Sc2ZrNiCu2Al3 (Amm2, no. 38), +2.25% biaxial strain in the (100) plane
functional: r²SCAN
remark: doubtful
strain energy per atom: 2.960 meV atom⁻¹

NiAs-type BaO (P63/mmc), -3% biaxial strain in the (10-10) plane, other dimensions held
functional: rigid-ion Morse (force field)
strain energy per atom: 17.35 meV atom⁻¹
average in-plane normal stress (+ tensile, − compressive): -4.737 GPa

WInO4 (Cmmm, no. 65), -2% uniaxial strain along [010]
functional: MACE-MPA-0 (machine-learned potential)
strain energy per atom: 3.781 meV atom⁻¹
applied uniaxial stress (σ > 0 for tension): -4.878 GPa

FeCoSi (P3m1, no. 156), +2% biaxial strain in the (11-20) plane, other dimensions held
functional: PBEsol
remark: doubtful
strain energy per atom: 12.74 meV atom⁻¹

Pd9CuSn2 (P4/mmm), -2% uniaxial strain along [110]
functional: PET-OMat-S (machine-learned potential)
strain energy per atom: 2.377 meV atom⁻¹
applied uniaxial stress (σ > 0 for tension): -2.525 GPa

BaZnSb2 (P4/nmm, no. 129), +2.4% biaxial strain in the (001) plane, other dimensions held
functional: HSE12s
strain energy per atom: 11.76 meV atom⁻¹
average in-plane normal stress (+ tensile, − compressive): 2.416 GPa

antipolar orthorhombic ZrO2, +4.5% shear strain between [010] and [001]
functional: MACE-MPA-0 (machine-learned potential)
strain energy per atom: 7.374 meV atom⁻¹
σ_shear: 4.439 GPa

Li14P2N6O3 (P-3), +2.4% biaxial strain in the (0001) plane, other dimensions held
functional: r²SCAN
strain energy per atom: 5.709 meV atom⁻¹
average in-plane normal stress (+ tensile, − compressive): 5.181 GPa